Calculated properties

We ran transition-state theory with Eckart tunneling on ωB97M-V//ωB97X-D3(BJ) on the silylation channel of the gas-phase SiHCl3 + Si2H6 reaction leading to SiH3SiCl3 + SiH4 (remark: not checked against measurements) and found that its log10 of the reaction probability per collision (100 °C, high-pressure limit) is -42.0, its log10 of the reaction probability per collision (200 °C, high-pressure limit) is -34.3, its log10 of the reaction probability per collision (300 °C, high-pressure limit) is -29.3 and its log10 of the reaction probability per collision (400 °C, high-pressure limit) is -25.7.
When Ta on B's site in BN (space group F-43m) (neutral, 2 unpaired electrons, 1e20 defects/cm³) is calculated with r2SCAN + T-matrix and Boltzmann transport (remark: this method missed its lab check; leaves out scattering by the defect's spin or reorientation), the lattice thermal conductivity at 200 K is 269 W/(m K), the lattice thermal conductivity at 400 K is 255 W/(m K) and the lattice thermal conductivity at 600 K is 226 W/(m K).
We ran RPBE//rev-vdW-DF2 on the dissociation of adsorbed CHCHCHCC into adsorbed CHCHCC and CH on the Al-terminated Al3Ta(110) surface and found that its activation barrier from the adsorbed reactant is 1.79 eV.
When the gas-phase reaction ZrCl3(Me-amd) → ZrCl3 + Me-amd (Me-amd: N,N'-dimethylacetamidinato) is calculated with PBE0-D3(BJ) (remark: not checked against measurements), the bond dissociation enthalpy at 298 K is 446.6 kJ/mol and the reaction entropy at 298 K and 1 bar is 170 J/(mol K).
When a nitrogen atom occupying an oxygen lattice site (NO) in m-HfO2 (on the O site with 3 Hf neighbours at a mean 2.08 Å, net spin 1 μB at charge +4 and 0 μB at charge +3, in a metastable form at charge +4) is calculated with r2SCAN (remark: it has rearranged away from the named sites; one charge is never the lowest (negative U); this method missed its lab check), the transition level above valence band (+4/+3) is 0.43 eV and the transition level below conduction band (+4/+3) is 4.15 eV.
We ran rev-vdW-DF2 on adsorbed cyclo[C(CCH2)CCHCHCH] on the Si-terminated NiSi2(111) surface and found that its shortest bond from adsorbate C to surface Si is 1.90 Å, its shortest bond from adsorbate C to surface Ni is 2.13 Å and its longest C-C bond length within the adsorbate is 1.50 Å.
We ran RPBE on C diffusion along the coincidence interface of Rh(111) with N-terminated TiN(111) (matched at 16:13 surface cells, rotated by 13.9°, TiN strained by -0.4% and -0.4%) (remark: the same calculation in r2SCAN missed its lab check; an idealized interface) and found that its segregation energy from its most stable site in bulk Rh (negative if bound) is -0.16 eV.
We ran HSE06 on r2SCAN+rVV10 geometries on a freestanding (110)-oriented rutile TiO2 (P42/mnm) film 4 cation layers thick (2×1 cell, with 2 × (O replaced by NH) on each face per 38 Å² cell) (remark: not checked against measurements; these methods wrongly put other TiO2 phases below rutile) and found that its energy relative to the bulk rutile (P42/mnm) phase and free NH3 and H2O at 0 K is 390.3 meV per cation.
We ran transition-state theory on optB88-vdW//r2SCAN+rVV10 on the reaction Ta(NMe2)5 → Ta(NMe2)4* + NMe2* (Ta(NMe2)5 = pentakis(dimethylamido)tantalum) at a full inhibitor layer of acetylacetone (enol) (bound by Hacac → C5H7O2* + ½ H2; 2.7 per nm²), less one molecule per cell, on clean Cu(111) (1.48 nm² cell, gas at 10 Pa) (remark: not checked against measurements; an unconfirmed saddle; the inhibitors move aside, over an unknown barrier; the product can fall back, so it assumes a further step that takes 1 s; with estimated vibrations) and found that its log10 of the net rate per site in s⁻¹, ignoring competing reactions (150 °C) is -20.2, its log10 of the net rate per site in s⁻¹, ignoring competing reactions (250 °C) is -19.2 and its log10 of the net rate per site in s⁻¹, ignoring competing reactions (350 °C) is -18.5.
When gaseous WO(OMe)2⁺ (doublet, cation of: dimethoxooxotungsten) is calculated with ωB97X-D3(BJ), the zero-point energy is 2.386 eV.
When a gallium atom occupying an aluminum lattice site (GaAl) in corundum (Al2O3) is calculated with r2SCAN (remark: this charge state isn't settled), the distance from the Ga atom to its nearest neighbour, O (charge +1) is 1.83 Å and the displacement of the Ga atom from the lattice site (charge +1) is 0.18 Å.
When a Ga atom (neighbours O at 1.89, 1.92, 1.96, 2.03 and 2.06 Å; nearest metal In at 3.09 Å; 2.54 Å from the defect) at interstitial H (charge +1; as a hydroxyl; nearest metals Ga at 2.5 Å, Ga at 2.7 Å, In at 2.7 Å, In at 2.7 Å and Ga at 2.8 Å) in amorphous In-Ga oxide (In:Ga = 1:1) is calculated with r2SCAN ΔSCF (remark: not checked against measurements; a learned potential made the glass; without the cell's charged background, about 0.2 eV higher per unit of positive charge), the core-level Ga 2p binding-energy shift (relative to its element's mean in the defect-free film) is 0.53 eV.
When a boron atom occupying an yttrium lattice site (BY) in rhombohedral YOF (space group R-3m) is calculated with HSE06 (remark: this charge state isn't settled), the distance from the B atom to its nearest neighbour, O (charge +4) is 1.35 Å, the displacement of the B atom from the lattice site (charge +4) is 1.32 Å, the distance from the B atom to its nearest neighbour, O (charge +3) is 1.42 Å, the displacement of the B atom from the lattice site (charge +3) is 1.08 Å, the distance from the B atom to its nearest neighbour, O (charge +2) is 1.45 Å and the displacement of the B atom from the lattice site (charge +2) is 0.98 Å.
When a carbon interstitial defect (C_i) in WO3 (space group P21/c) (in the growth that favours it most, with chemical potentials relative to the elements of 0 eV for C) is calculated with r2SCAN with HSE06 band edges (remark: a lower state may be missing; not checked against measurements), the formation energy with Fermi level at valence band top (charge +4) is -9.04 eV and the formation energy with Fermi level in mid gap is -2.83 eV.
We ran r2SCAN on an H atom (neighbours In at 1.86 Å (which has 4 O), In at 2.02 Å (5 O); nearest O at 2.77 and 2.82 Å) at an O vacancy holding one H (charge 0; as H on metal; the missing O was bonded to 2 In and 1 Ga; nearest metals Ga at 1.8 Å, In at 2.2 Å, In at 2.4 Å, Ga at 3.3 Å and Zn at 3.3 Å) in low-density a-InGaZnO4 model with ρ = 4.75 g·cm⁻³ (remark: not checked against measurements; a learned potential made the glass; it may ionize in a larger cell; this form is never the stable one in HSE06) and found that its isotropic ¹H hyperfine coupling is 53.8 MHz, its principal ¹H hyperfine value (smallest in size) is 51.0 MHz, its principal ¹H hyperfine value (middle in size) is 51.2 MHz and its principal ¹H hyperfine value (largest in size) is 59.2 MHz.
When gaseous SiHBr2I (name: dibromoiodosilane) is calculated with CCSD(T)//ωB97X-D3(BJ) (remark: not checked against measurements), the adiabatic electron affinity is 1.13 eV and the anion vertical detachment energy is 2.59 eV.
We ran transition-state theory on r2SCAN+rVV10 on the reaction O-H* + BMe3 → O-BMe2* + CH4 (first ligand exchange) on α-cristobalite SiO2(101) surface with 4.9 single silanol groups/nm² (1.63 nm² cell) (remark: this method missed its lab check on barriers) and found that its log10 of the rate constant of crossing the barrier in s⁻¹ (from the adsorbed state, 300 °C) is 3.6 and its log10 of the rate constant of crossing the barrier in s⁻¹ (from the adsorbed state, 400 °C) is 4.7.
We ran LDA on the Ruddlesden-Popper phase Sr3Ti2O7 with 2 Ba substituted for Sr in a cell of 2 formula units (lowest arrangement found, stress-free, space group I4/mmm, the ideal Ruddlesden-Popper cell's axes a ≤ b, single domain at 0 K and fixed strain) (remark: the same calculation in r2SCAN+rVV10 missed its lab check; functionals disagree over twofold along one direction) and found that its mean static permittivity is 107, its static permittivity along a is 146, its static permittivity along b is 146 and its static permittivity along c is 28.5.
When SiH2Cl2 adsorbed on Co(0001), with a full layer of H in fcc hollows (coverage 1.19 per nm², intact) is calculated with vdW-DF2 (remark: not checked against measurements), the adsorption energy (negative if bound) is -0.32 eV.
When the gas-phase dissociation SeCl(OEt) → Se(OEt) + Cl is calculated with r2SCAN-D4//ωB97X-D3(BJ) (remark: not checked against measurements), the bond dissociation energy at 0 K is 2.70 eV.
When 4H-SiC (space group P6₃mc) with 1.56% of the C atoms replaced by N (7.6×10²⁰ cm⁻³) (periodic array of neutral dopants, site beside 4 Si (quasi-cubic), at the undoped r2SCAN lattice, site symmetry 3m, no spin-orbit coupling) is calculated with TASK on r2SCAN geometries (remark: not checked against measurements; another form is close in energy, and other methods may prefer it), the shift of the valence band edge on doping (aligned at the host's cores) is -0.028 eV, the spectral weight kept by the valence band edge is 97 %, the share of the valence band edge on N is 0.3 %, the shift of the conduction band edge on doping (aligned at the host's cores) is -0.092 eV, the spectral weight kept by the conduction band edge is 96 % and the share of the conduction band edge on N is 1.8 %.
When gaseous IrH(CO)2 (name: dicarbonylhydridoiridium) is calculated with binary-encounter-Bethe (BEB) theory on Hartree-Fock orbitals with an ωB97M-V threshold (remark: not checked against measurements; Hartree-Fock's electronic state may differ from DFT's), the total electron-impact ionization cross section at 70 eV is 11.7 Å², the total electron-impact ionization cross section at 100 eV is 11.7 Å², the total electron-impact ionization cross section at 200 eV is 9.71 Å², the total electron-impact ionization cross section at 500 eV is 5.94 Å² and the total electron-impact ionization cross section at 1000 eV is 3.66 Å².
When an O atom (bonded to 1 In and 2 Ga at 1.84 to 2.09 Å) in amorphous In-Ga-Zn oxide (In:Ga:Zn = 1:3:2) (defect-free, quenched sample 4) is calculated with HSE06 on r2SCAN geometries (remark: such values missed their lab check; a learned potential made the glass), the quadrupole coupling C_Q of ¹⁷O is 5.80 MHz.
We ran r2SCAN+rVV10 on an O atom (bonded to O, and to Ti of the surface) of intact adsorbed O2 on clean C54-TiSi2(001) (coverage 0.64 per nm²) (remark: the thin slab distorts; the surface is metastable, as it has a lower form; at best metastable, as a reacted form is lower) and found that its bond length O-O is 1.45 Å, its bond length O-Ti (to the surface) is 1.89 Å and its height above the adsorbate-free surface's top heavy atom is 1.6 Å.